Calculated properties

Crystal, Symmetry, Functional, Remark, Result
Rb6AuBr2Cl3, C2/m, r²SCAN+rVV10 shifted to the HSE06 gap, -, long-wavelength refractive index 1.68; optical permittivity ε_opt 2.83; refractive index n (λ = 589 nm) 1.73; birefringence in the long-wavelength limit 0.008; birefringence value (Δn) at λ = 589 nm 0.015; Abbe number 20
ordered Mg₀.₅Zn₀.₅Pd, "P4/mmm, No. 123", DFT (r2SCAN), -, EFG tensor eigenvalue V_zz for Mg -0.68 ×10²¹ V/m²; η_Q(Mg) 0.00; Mg NQCC (absolute value) 3.25 MHz; highest ν_NQR(Mg) 0.975 MHz; EFG tensor eigenvalue V_zz for Pd 5.11 ×10²¹ V/m²; η_Q(Pd) 0.80
Na₃PmEr₂S₆, "C2/m, No. 12", DFT (r2SCAN), 4f levels left out, energy above the convex hull 4 meV per atom; mass per unit volume 4.50 g/cm³
LuIn₂Sn, "P4/mmm, No. 123", DFT (r2SCAN), -, unscreened Drude plasma energy 7.07 eV; smallest principal Drude plasma energy ħω_p 6.94 eV; lowest plasmon energy 12.77 eV; plasmonic quality factor −ε_1/ε_2 at 633 nm 0.56; opaque-surface solar absorptance α_sol 25 %; daylight transmittance of a 10 nm film 16 %